Computed values

Crystal	Symmetry	System	Theory	Remark	Result
GeTe	-	(100) film, about 12 Å thick, with Cd for the outermost Ge	PBEsol	-	average DOS within approximately ±0.2 eV of the Fermi level 0.359 states/eV per atom
La2Rh2Zn	-	(001)-oriented slab, film thickness ~12 Å, plane indexed on the ordered lattice, Cu replacing the outermost Rh atoms	optB88-vdW	-	average DOS within approximately ±0.2 eV of the Fermi level 0.758 states/eV per atom
(010) Ag3GaAl2 surface	Pmmn	t_film = 8.7 Å	LDA	-	average DOS within approximately ±0.2 eV of the Fermi level 0.287 states/eV per atom
(100) Rh4Zn3Sb surface	I4/mmm	t_film = 6.5 Å	HSE06	-	average DOS within approximately ±0.2 eV of the Fermi level 0.367 states/eV per atom
Pt2AgZn2	P4/mbm	-	LDA	-	average DOS within approximately ±0.2 eV of the Fermi level 0.265 states/eV per atom
(10-10) BaCu2In surface	P6_3/mmc	t_film = 3.9 Å	LDA	doubtful	average DOS within approximately ±0.2 eV of the Fermi level 0.697 states/eV per atom
AuCu5	-	(10-10)-oriented slab, ~12 Å thick ({11-20} of the parent hexagonal lattice)	r2SCAN	-	average DOS within approximately ±0.2 eV of the Fermi level 0.271 states/eV per atom
(100) TiCrN surface	P4/nmm	t_film = 5.9 Å	PBEsol	-	average DOS within approximately ±0.2 eV of the Fermi level 0.737 states/eV per atom; electron spin polarization in an energy window around E_F 18.08 %; largest local magnetic moment (spin contribution) 1.242 μB
(010) CrMoAs2 surface	Pmc2_1	t_film = 6.2 Å	r2SCAN	-	average DOS within approximately ±0.2 eV of the Fermi level 0.606 states/eV per atom
Hf4Fe	-	(100)-oriented slab, t ≈ 12 Å, outermost Hf atoms replaced with Sc	r2SCAN	-	average DOS within approximately ±0.2 eV of the Fermi level 1.097 states/eV per atom
(11-20) NbCrGaC surface	P6_3mc	t_film = 4.5 Å	r2SCAN	-	average DOS within approximately ±0.2 eV of the Fermi level 0.598 states/eV per atom
Ti2Ru3Ni2Al3	C2/m	-	r2SCAN	-	average DOS within approximately ±0.2 eV of the Fermi level 0.536 states/eV per atom